1. InGaBP3 [Cm]: AFQMC cohesion energy 3.959 eV atom⁻¹
2. CsHF2 [R-3m]: AFQMC cohesion energy 3.609 eV atom⁻¹
3. NaInS2 [P-3m1]: AFQMC cohesion energy 3.526 eV atom⁻¹
4. AlAs [P4_2/mnm]: AFQMC cohesion energy 3.816 eV atom⁻¹ [lab value: AlAs (F-43m): cohesive energy = 3.78 eV per atom (bulk 3D crystal)]
5. Ba2AuAs [Fm-3m]: AFQMC cohesion energy 3.623 eV atom⁻¹
6. AlO [Imm2]: AFQMC cohesion energy 5.813 eV atom⁻¹
7. InAl3P4 [Pmm2]: AFQMC cohesion energy 4.086 eV atom⁻¹
8. CsH2P [Cm]: AFQMC cohesion energy 2.628 eV atom⁻¹